We ran PBEsol on ThCr2Si2-type Co2SrSi2(001) (nonmagnetic calculation) and found that its work function is 1.70 eV. We ran DD-RSH-CAM with spin-orbit coupling on SnBe2SiAs4 in I-4 and found that its calculated excess of the least direct gap over the band gap by DD-RSH-CAM is 0.34 eV. We ran HSE06 on CsCuHgSiS4 in I212121 and found that its calculated band gap is 3.44 eV. When Rb4PbSnGe2 in I-4 is calculated with r2SCAN+rVV10, the shear modulus is 9 GPa and the Young's modulus is 23 GPa. We ran r²SCAN on Pd3NiSi4 in P21/m and found that its bulk modulus is 168 GPa. We ran r2SCANh on LiAcMg7Zn15N16 in P3m1 and found that its volume is 11.3 Å³/atom. We ran HSE06 on Ni2GaO5B ludwigite and found that its largest atomic moment is 1.71 μB, its magnetisation is 0.00 T and its lead of parallel spins over the best other order is -4 meV per magnetic atom. We ran r2SCAN+rVV10, without spin-orbit coupling, at 300 K on BeZnMg2Te4 in Pc and found that its density-of-states mass of the electrons is 0.93 mₑ and its density-of-states mass of the holes is 1.67 mₑ.